{"formula": "substitutional B–Sc pair on Ga sites at the 180° (21-30) domain wall of wurtzite GaN", "case": "IDB* with kinks 2.5 u.c. apart, migration step = shift of the existing kinks, q = 0, r1 = (0.333, 0.667, 0), r2 = (-0.667, -0.333, 0) (fractional, nonpolar parent cell), A_wall = 87 Å² per defect", "xc": "r2SCAN+rVV10", "shortest bond distance around B at the energetically preferred domain-wall site [Å]": 1.62, "Bader partial charge of the boron atom at its most favorable site at the domain wall [e]": 2.22, "shortest bond distance around Sc at the energetically preferred domain-wall site [Å]": 2.04, "Bader partial charge of the scandium atom at its most favorable site at the domain wall [e]": 1.90, "shortest bond length of B in the energetically favoured domain [Å]": 1.61, "AIM charge of B (Bader partitioning) in the domain of lowest energy [e]": 2.20}